Simulation summary

HSE06 run on GeSi5 (C222), +3% biaxial strain in the (001) plane finished: computed minimum direct band gap = 0.803 eV, harmonic mean of the directional hole effective masses = 0.201 m₀, E_strain = 19.30 meV/atom, average in-plane stress (tensile positive) = 4.924 GPa
RS-DDH run on ScBr2I (C2/m), -2.4% biaxial strain in the (001) plane finished: computed minimum direct band gap = 4.313 eV
TM run on Sr₂ZrPbO₆ (I4/m) finished: computed minimum direct band gap = 2.673 eV
HSE06+D3(BJ) run on MgCdSn₄O₆ (Pm), +2% biaxial strain in the (001) plane, other dimensions held finished: computed minimum direct band gap = 1.712 eV
GLLB-SC run on GeSiO4 (Fdd2), +3% uniaxial strain along [001], other dimensions held finished: computed minimum direct band gap = 7.481 eV
MS2 run on CSi₅ (R32) finished: computed minimum direct band gap = 1.267 eV
B3LYP run on Ge₂As₂Te₅ (P3̄m1), +1.5% uniaxial strain along [0001], other dimensions held finished: computed minimum direct band gap = 1.144 eV
PBEsol run on Ga₂Al₄P₃Sb₃ (P4̄m2) finished: computed minimum direct band gap = 0.416 eV
PBE0 run on Cu₂BiScSe₄ (I4̄2m) finished: computed minimum direct band gap = 2.550 eV, optical transition energy (median) = 4.735 eV
r2SCAN run on Mg₂Zn₄SSe₅ (Cm) finished: computed minimum direct band gap = 2.323 eV
PBEsol run on Bi2WO6 (C2/m) finished: computed minimum direct band gap = 2.111 eV
M05 run on RaBi₂O₆ (P3̄1m) finished: computed minimum direct band gap = 4.022 eV